Simulation summary

Bi₂InSbTe₆ (010) [No. 44], 9.5-Å-thick slab / BEEF-vdW / calculated band gap: 0.00 eV
Ga6SbAs5 [P31m], Si substituting for Ga (site 2 of 3), 1 in 18 / GGA-PBEsol (remark: doubtful) / substitution energy: 1.06 eV